DFT results

At the r2SCAN+rVV10 level, orthorhombic Co₂NbTm₂ (space group Immm, No. 71) shows a W_ad on Al(001) (r²SCAN+rVV10) of 2.94 J/m², a γ_int with Al(001) (r²SCAN+rVV10) of 0.10 J/m² and a wetting ratio with the aluminum (001) surface calculated using r2SCAN with the rVV10 van der Waals correction of 1.20.